DFT results

Task: estimate the PBEsol+SOC result for Ga substituting for In in GdInO3 [P63cm] (1 in 6) (remark: doubtful).
Answer: net spin moment of the cell 41.73 μB, largest spin moment on one atom 6.737 μB and largest orbital moment on one atom, in size 0.018 μB

Task: estimate the DFT-r2SCAN result for Sn substituting for In in Ag2BiInS4 [Pmn21] (1 in 4).
Answer: net spin moment of the cell 0.979 μB and largest spin moment on one atom 0.129 μB

Task: estimate the DFT-PBEsol result for sulfur on the oxygen site in Ba2 La1 O6 Ru1 [No. 148] (1 of 18 replaced) (remark: not the ground state).
Answer: net spin moment of the cell 8.999 μB and largest spin moment on one atom 1.657 μB

Task: estimate the TM result for Ir substituting for Si (site 1 of 2) in keatite (SiO2) [P43212] (1 in 12) (remark: doubtful: the run may have ended in a false, metastable or unconverged electronic or spin state).
Answer: net spin moment of the cell 1 μB and largest spin moment on one atom 0.635 μB

Task: estimate the r2SCAN+D3(BJ)-ATM result for a neutral N vacancy (4-fold site) in Li4Sr3Ge2N6 [C2/m] (45-atom cell).
Answer: net spin moment of the cell 1 μB

Q: What does r2SCAN+D3(BJ)-ATM give for a neutral native fluorine interstitial in double perovskite Rb2NaInF6 (30 atoms/cell)?
A: The net spin moment of the cell is 1 μB and the largest spin moment on one atom is 0.478 μB.

Q: What does DFT-r2SCAN give for neutral antisite iridium on the cobalt sublattice (next to 12 Co) in Co7 Ir1 [No. 225] (32 atoms/cell) (remark: doubtful)?
A: The net spin moment of the cell is 56.72 μB.

Q: What does DFT-r2SCAN give for the neutral cadmium vacancy in Cd1 In2 S2 Se2 [No. 5] (35 atoms/cell)?
A: The net spin moment of the cell is 2 μB and the largest spin moment on one atom is 0.401 μB.

Q: What does DFT-r2SCAN give for lanthanum on the gadolinium site in Gd2Ti2O7 pyrochlore (1 of 8 replaced)?
A: The net spin moment of the cell is 49 μB and the largest spin moment on one atom is 6.897 μB.

Task: estimate the DFT-HSE06 result for rhenium on the tungsten site in Al1 O4 W1 [No. 65] (1 of 4 replaced).
Answer: net spin moment of the cell 1 μB

Q: What does DFT (LDA) give for neutral antisite aluminum on the magnesium sublattice in a sheet of Al2 Mg2 S2 Se3 (36 atoms/cell) (remark: doubtful)?
A: The net spin moment of the cell is 0.002 μB and the largest spin moment on one atom is 0.000 μB.

Task: estimate the HISS result for bromine on the sulfur site (4-fold site) in Ba1 Co2 S3 [No. 63] (1 of 12 replaced).
Answer: net spin moment of the cell 23 μB and largest spin moment on one atom 2.478 μB